First-principles data

Nb<sub>5</sub>VRu<sub>4</sub> (C2/m) | r²SCAN | states at the Fermi level 0.65 per eV per atom
Zr<sub>2</sub>Co<sub>2</sub>Pd (P4/mbm) | r²SCAN | states at the Fermi level 0.60 per eV per atom
Zr2NiPdAu2In2 (P-4m2) | r²SCAN | states at the Fermi level 0.44 per eV per atom
Cu<sub>2</sub>Al<sub>3</sub> (R-3m) | r²SCAN | states at the Fermi level 0.30 per eV per atom